Q: What does r²SCAN+SOC give for electrons in K2SiO2(NH2)2 (P21/c)?
A: The Seebeck coefficient (1e+18 cm⁻³ doping, 900 K) is -544 μV K⁻¹, the Seebeck coefficient (1e+19 cm⁻³ doping, 900 K) is -348 μV K⁻¹ and the Seebeck coefficient (1e+20 cm⁻³ doping, 900 K) is -165 μV K⁻¹.

Task: estimate the HSE06+SOC result for electrons in Ba2P2TeO9 (P-1).
Answer: Seebeck coefficient (1e+18 cm⁻³ doping, 900 K) -689 μV K⁻¹, Seebeck coefficient (1e+19 cm⁻³ doping, 900 K) -490 μV K⁻¹, Seebeck coefficient (1e+20 cm⁻³ doping, 900 K) -291 μV K⁻¹ and Seebeck coefficient (1e+21 cm⁻³ doping, 900 K) -86 μV K⁻¹

Q: What does HSE06+SOC give for holes in BiVO4 (Pbcn)?
A: The Seebeck coefficient (1e+18 cm⁻³ doping, 900 K) is 780 μV K⁻¹, the Seebeck coefficient (1e+19 cm⁻³ doping, 900 K) is 582 μV K⁻¹, the Seebeck coefficient (1e+20 cm⁻³ doping, 900 K) is 384 μV K⁻¹ and the Seebeck coefficient (1e+21 cm⁻³ doping, 900 K) is 191 μV K⁻¹.

Task: estimate the r²SCAN+SOC result for conduction electrons in LaYO3 (Imma, no. 74).
Answer: Seebeck coefficient (1e+18 cm⁻³ doping, 900 K) -677 μV K⁻¹, Seebeck coefficient (1e+19 cm⁻³ doping, 900 K) -479 μV K⁻¹, Seebeck coefficient (1e+20 cm⁻³ doping, 900 K) -286 μV K⁻¹ and Seebeck coefficient (1e+21 cm⁻³ doping, 900 K) -121 μV K⁻¹

Task: estimate the HSE06+SOC result for mobile holes (h⁺) in SrMgO2 (Pnma, no. 62).
Answer: Seebeck coefficient (1e+18 cm⁻³ doping, 900 K) 829 μV K⁻¹, Seebeck coefficient (1e+19 cm⁻³ doping, 900 K) 631 μV K⁻¹, Seebeck coefficient (1e+20 cm⁻³ doping, 900 K) 432 μV K⁻¹ and Seebeck coefficient (1e+21 cm⁻³ doping, 900 K) 235 μV K⁻¹

Task: estimate the r²SCAN+SOC result for electrons in RuSi4P4 (P1).
Answer: Seebeck coefficient (1e+18 cm⁻³ doping, 900 K) -696 μV K⁻¹, Seebeck coefficient (1e+19 cm⁻³ doping, 900 K) -499 μV K⁻¹, Seebeck coefficient (1e+20 cm⁻³ doping, 900 K) -307 μV K⁻¹ and Seebeck coefficient (1e+21 cm⁻³ doping, 900 K) -146 μV K⁻¹

Q: What does HSE06+SOC give for holes in Bi2TiO5 (Pnma)?
A: The Seebeck coefficient (1e+18 cm⁻³ doping, 900 K) is 777 μV K⁻¹, the Seebeck coefficient (1e+19 cm⁻³ doping, 900 K) is 579 μV K⁻¹, the Seebeck coefficient (1e+20 cm⁻³ doping, 900 K) is 381 μV K⁻¹ and the Seebeck coefficient (1e+21 cm⁻³ doping, 900 K) is 191 μV K⁻¹.

Q: What does HSE06+SOC give for mobile holes (h⁺) in Y2GeO5 (P2_1/c, no. 14)?
A: The Seebeck coefficient (1e+18 cm⁻³ doping, 900 K) is 787 μV K⁻¹, the Seebeck coefficient (1e+19 cm⁻³ doping, 900 K) is 588 μV K⁻¹, the Seebeck coefficient (1e+20 cm⁻³ doping, 900 K) is 390 μV K⁻¹ and the Seebeck coefficient (1e+21 cm⁻³ doping, 900 K) is 190 μV K⁻¹.

Q: What does HSE06+SOC give for conduction electrons in Sc2VO4(AsO4) (I-4m2, no. 119)?
A: The Seebeck coefficient (1e+18 cm⁻³ doping, 900 K) is -719 μV K⁻¹, the Seebeck coefficient (1e+19 cm⁻³ doping, 900 K) is -521 μV K⁻¹, the Seebeck coefficient (1e+20 cm⁻³ doping, 900 K) is -325 μV K⁻¹ and the Seebeck coefficient (1e+21 cm⁻³ doping, 900 K) is -148 μV K⁻¹.

Q: What does HSE06+SOC give for conduction electrons in Sn3TeSeS (P2_1/m, no. 11)?
A: The Seebeck coefficient (1e+18 cm⁻³ doping, 900 K) is -237 μV K⁻¹, the Seebeck coefficient (1e+19 cm⁻³ doping, 900 K) is -282 μV K⁻¹ and the Seebeck coefficient (1e+20 cm⁻³ doping, 900 K) is -136 μV K⁻¹.

Task: estimate the HSE06+SOC result for mobile holes (h⁺) in tetragonal SrZrO3 (I4/mcm, no. 140).
Answer: Seebeck coefficient (1e+18 cm⁻³ doping, 900 K) 872 μV K⁻¹, Seebeck coefficient (1e+19 cm⁻³ doping, 900 K) 674 μV K⁻¹, Seebeck coefficient (1e+20 cm⁻³ doping, 900 K) 475 μV K⁻¹ and Seebeck coefficient (1e+21 cm⁻³ doping, 900 K) 280 μV K⁻¹

Task: estimate the HSE06+SOC result for conduction electrons in MgIn2Te2Se2 (C2, no. 5).
Answer: Seebeck coefficient (1e+18 cm⁻³ doping, 900 K) -442 μV K⁻¹, Seebeck coefficient (1e+19 cm⁻³ doping, 900 K) -254 μV K⁻¹ and Seebeck coefficient (1e+20 cm⁻³ doping, 900 K) -127 μV K⁻¹

Task: estimate the HSE06+SOC result for conduction electrons in CuTaO3 (Pnma, no. 62).
Answer: Seebeck coefficient (1e+18 cm⁻³ doping, 900 K) -757 μV K⁻¹, Seebeck coefficient (1e+19 cm⁻³ doping, 900 K) -558 μV K⁻¹, Seebeck coefficient (1e+20 cm⁻³ doping, 900 K) -362 μV K⁻¹ and Seebeck coefficient (1e+21 cm⁻³ doping, 900 K) -171 μV K⁻¹

Q: What does HSE06+SOC give for mobile holes (h⁺) in PbSnTe2 (R-3m, no. 166)?
A: The Seebeck coefficient (1e+18 cm⁻³ doping, 900 K) is 43 μV K⁻¹, the Seebeck coefficient (1e+19 cm⁻³ doping, 900 K) is 142 μV K⁻¹, the Seebeck coefficient (1e+20 cm⁻³ doping, 900 K) is 232 μV K⁻¹ and the Seebeck coefficient (1e+21 cm⁻³ doping, 900 K) is 106 μV K⁻¹.

Q: What does HSE06+SOC give for mobile holes (h⁺) in CuRhS2 (R-3m, no. 166)?
A: The Seebeck coefficient (1e+18 cm⁻³ doping, 900 K) is 776 μV K⁻¹, the Seebeck coefficient (1e+19 cm⁻³ doping, 900 K) is 578 μV K⁻¹, the Seebeck coefficient (1e+20 cm⁻³ doping, 900 K) is 380 μV K⁻¹ and the Seebeck coefficient (1e+21 cm⁻³ doping, 900 K) is 185 μV K⁻¹.

Task: estimate the HSE06+SOC result for conduction electrons in Mg3In2S6 (R3, no. 146).
Answer: Seebeck coefficient (1e+18 cm⁻³ doping, 900 K) -477 μV K⁻¹, Seebeck coefficient (1e+19 cm⁻³ doping, 900 K) -282 μV K⁻¹ and Seebeck coefficient (1e+20 cm⁻³ doping, 900 K) -115 μV K⁻¹

Task: estimate the HSE06+SOC result for conduction electrons in SrSnO3 (R-3c, no. 167).
Answer: Seebeck coefficient (1e+18 cm⁻³ doping, 900 K) -491 μV K⁻¹, Seebeck coefficient (1e+19 cm⁻³ doping, 900 K) -296 μV K⁻¹ and Seebeck coefficient (1e+20 cm⁻³ doping, 900 K) -123 μV K⁻¹

Q: What does r²SCAN+SOC give for conduction electrons in Ba2TiOF6 (Cc, no. 9) (remark: The electrons are so heavy that they may hop rather than move in bands, which the calculation assumes)?
A: The Seebeck coefficient (1e+18 cm⁻³ doping, 900 K) is -990 μV K⁻¹, the Seebeck coefficient (1e+19 cm⁻³ doping, 900 K) is -791 μV K⁻¹, the Seebeck coefficient (1e+20 cm⁻³ doping, 900 K) is -593 μV K⁻¹ and the Seebeck coefficient (1e+21 cm⁻³ doping, 900 K) is -393 μV K⁻¹.

Q: What does HSE06+SOC give for electrons in Cu2MgSiS4 (I-42m)?
A: The Seebeck coefficient (1e+18 cm⁻³ doping, 900 K) is -540 μV K⁻¹, the Seebeck coefficient (1e+19 cm⁻³ doping, 900 K) is -349 μV K⁻¹, the Seebeck coefficient (1e+20 cm⁻³ doping, 900 K) is -206 μV K⁻¹ and the Seebeck coefficient (1e+21 cm⁻³ doping, 900 K) is -133 μV K⁻¹.

Task: estimate the HSE06+SOC result for mobile holes (h⁺) in olivine-type Ca2GeS4.
Answer: Seebeck coefficient (1e+18 cm⁻³ doping, 900 K) 768 μV K⁻¹, Seebeck coefficient (1e+19 cm⁻³ doping, 900 K) 569 μV K⁻¹, Seebeck coefficient (1e+20 cm⁻³ doping, 900 K) 371 μV K⁻¹ and Seebeck coefficient (1e+21 cm⁻³ doping, 900 K) 176 μV K⁻¹

Task: estimate the r²SCAN+SOC result for conduction electrons in Sr2AgSbO6 (P2_1/c, no. 14) (remark: The undoped crystal's own electrons and holes change the coefficient by 10 μV/K or more up to 10¹⁸ per cm³ at 900 K, and the second set's often at heavier doping and lower temperature too. Those values hang on the gap, and on giving electrons and holes the same relaxation time. r2SCAN usually makes a gap too narrow. HSE06 gives these bands a gap of 2.50 eV).
Answer: Seebeck coefficient (1e+18 cm⁻³ doping, 900 K) -781 μV K⁻¹, Seebeck coefficient (1e+19 cm⁻³ doping, 900 K) -623 μV K⁻¹, Seebeck coefficient (1e+20 cm⁻³ doping, 900 K) -424 μV K⁻¹ and Seebeck coefficient (1e+21 cm⁻³ doping, 900 K) -224 μV K⁻¹

Task: estimate the hybrid DFT (HSE06) result for mobile holes (h⁺) in rock-salt ErBi.
Answer: Seebeck coefficient (1e+18 cm⁻³ doping, 900 K) -14 μV K⁻¹, Seebeck coefficient (1e+19 cm⁻³ doping, 900 K) -14 μV K⁻¹, Seebeck coefficient (1e+20 cm⁻³ doping, 900 K) -12 μV K⁻¹ and Seebeck coefficient (1e+21 cm⁻³ doping, 900 K) 14 μV K⁻¹

Q: What does HSE06+SOC give for conduction electrons in CdI2-type MgI2?
A: The Seebeck coefficient (1e+18 cm⁻³ doping, 900 K) is -708 μV K⁻¹, the Seebeck coefficient (1e+19 cm⁻³ doping, 900 K) is -510 μV K⁻¹, the Seebeck coefficient (1e+20 cm⁻³ doping, 900 K) is -313 μV K⁻¹ and the Seebeck coefficient (1e+21 cm⁻³ doping, 900 K) is -127 μV K⁻¹.

Q: What does r²SCAN+SOC give for mobile holes (h⁺) in galena (PbS) (Fm-3m, no. 225) (remark: The undoped crystal's own electrons and holes change the coefficient by 10 μV/K or more up to 10¹⁸ per cm³ at 300 K, up to 10¹⁹ at 600 K and up to 10¹⁹ at 900 K, and the second set's often at heavier doping and lower temperature too. Those values hang on the gap, and on giving electrons and holes the same relaxation time. r2SCAN usually makes a gap too narrow. HSE06 gives these bands a gap of 0.29 eV)?
A: The Seebeck coefficient (1e+18 cm⁻³ doping, 900 K) is 16 μV K⁻¹, the Seebeck coefficient (1e+19 cm⁻³ doping, 900 K) is 120 μV K⁻¹, the Seebeck coefficient (1e+20 cm⁻³ doping, 900 K) is 173 μV K⁻¹ and the Seebeck coefficient (1e+21 cm⁻³ doping, 900 K) is 113 μV K⁻¹.

Task: estimate the HSE06+SOC result for holes in BaSrS2 (R-3m).
Answer: Seebeck coefficient (1e+18 cm⁻³ doping, 900 K) 765 μV K⁻¹, Seebeck coefficient (1e+19 cm⁻³ doping, 900 K) 567 μV K⁻¹, Seebeck coefficient (1e+20 cm⁻³ doping, 900 K) 372 μV K⁻¹ and Seebeck coefficient (1e+21 cm⁻³ doping, 900 K) 199 μV K⁻¹

Q: What does HSE06+SOC give for mobile holes (h⁺) in LaAsTe (Pnma, no. 62)?
A: The Seebeck coefficient (1e+18 cm⁻³ doping, 900 K) is 5 μV K⁻¹, the Seebeck coefficient (1e+19 cm⁻³ doping, 900 K) is 187 μV K⁻¹, the Seebeck coefficient (1e+20 cm⁻³ doping, 900 K) is 229 μV K⁻¹ and the Seebeck coefficient (1e+21 cm⁻³ doping, 900 K) is 66 μV K⁻¹.

Q: What does HSE06+SOC give for mobile holes (h⁺) in PtAsP (P2_13, no. 198)?
A: The Seebeck coefficient (1e+18 cm⁻³ doping, 900 K) is 657 μV K⁻¹, the Seebeck coefficient (1e+19 cm⁻³ doping, 900 K) is 471 μV K⁻¹, the Seebeck coefficient (1e+20 cm⁻³ doping, 900 K) is 278 μV K⁻¹ and the Seebeck coefficient (1e+21 cm⁻³ doping, 900 K) is 112 μV K⁻¹.

Q: What does HSE06+SOC give for conduction electrons in SrHfO3 (P4/mbm, no. 127)?
A: The Seebeck coefficient (1e+18 cm⁻³ doping, 900 K) is -617 μV K⁻¹, the Seebeck coefficient (1e+19 cm⁻³ doping, 900 K) is -420 μV K⁻¹, the Seebeck coefficient (1e+20 cm⁻³ doping, 900 K) is -235 μV K⁻¹ and the Seebeck coefficient (1e+21 cm⁻³ doping, 900 K) is -91 μV K⁻¹.

Q: What does HSE06+SOC give for holes in RbZn4P3 (P4/mmm)?
A: The Seebeck coefficient (1e+18 cm⁻³ doping, 900 K) is 471 μV K⁻¹, the Seebeck coefficient (1e+19 cm⁻³ doping, 900 K) is 511 μV K⁻¹, the Seebeck coefficient (1e+20 cm⁻³ doping, 900 K) is 317 μV K⁻¹ and the Seebeck coefficient (1e+21 cm⁻³ doping, 900 K) is 133 μV K⁻¹.

Task: estimate the r²SCAN+SOC result for conduction electrons in MgHg4S5 (I-4m2, no. 119) (remark: The undoped crystal's own electrons and holes change the coefficient by 10 μV/K or more up to 10¹⁸ per cm³ at 600 K and up to 10¹⁸ at 900 K, and the second set's often at heavier doping and lower temperature too. Those values hang on the gap, and on giving electrons and holes the same relaxation time. r2SCAN usually makes a gap too narrow. HSE06 gives these bands a gap of 0.94 eV).
Answer: Seebeck coefficient (1e+18 cm⁻³ doping, 900 K) -183 μV K⁻¹, Seebeck coefficient (1e+19 cm⁻³ doping, 900 K) -157 μV K⁻¹ and Seebeck coefficient (1e+20 cm⁻³ doping, 900 K) -61 μV K⁻¹

Task: estimate the HSE06+SOC result for mobile holes (h⁺) in Sr2GaNbO6 (I4/m, no. 87).
Answer: Seebeck coefficient (1e+18 cm⁻³ doping, 900 K) 837 μV K⁻¹, Seebeck coefficient (1e+19 cm⁻³ doping, 900 K) 638 μV K⁻¹, Seebeck coefficient (1e+20 cm⁻³ doping, 900 K) 440 μV K⁻¹ and Seebeck coefficient (1e+21 cm⁻³ doping, 900 K) 244 μV K⁻¹

Task: estimate the r²SCAN+SOC result for mobile holes (h⁺) in BaMg2Si2O7 (C2/c, no. 15) (remark: The holes are so heavy that they may hop rather than move in bands, which the calculation assumes).
Answer: Seebeck coefficient (1e+18 cm⁻³ doping, 900 K) 849 μV K⁻¹, Seebeck coefficient (1e+19 cm⁻³ doping, 900 K) 650 μV K⁻¹, Seebeck coefficient (1e+20 cm⁻³ doping, 900 K) 452 μV K⁻¹ and Seebeck coefficient (1e+21 cm⁻³ doping, 900 K) 255 μV K⁻¹